{"formula": "W4Ta2C3N3", "sg": "P3m1, no. 156", "xc": "TM", "average DOS within approximately ±0.4 eV of the Fermi level [states/eV per atom]": 0.245}
{"formula": "MoTi2HfC2N2", "sg": "C2, no. 5", "case": "atomic ordering with C2 symmetry", "xc": "PBEsol", "average DOS within approximately ±0.4 eV of the Fermi level [states/eV per atom]": 0.361, "configurational energy (Imm2 ordering taken as zero) [meV atom⁻¹]": -11.36}